First-principles data

According to PBE with spin-orbit coupling, self-consistent, MnOsF7 in P3m1 has a self-consistent PBE magnetocrystalline anisotropy constant K of 19.43 MJ/m³ and a magnetic anisotropy energy (MAE) per magnetic atom from self-consistent PBE calculations of 8.884 meV. According to PBE with spin-orbit coupling, self-consistent, hexagonal UCo₃B₂ in P6/mmm has a self-consistent PBE magnetocrystalline anisotropy constant K of -1.05 MJ/m³ and a magnetic anisotropy energy (MAE) per magnetic atom from self-consistent PBE calculations of -0.418 meV.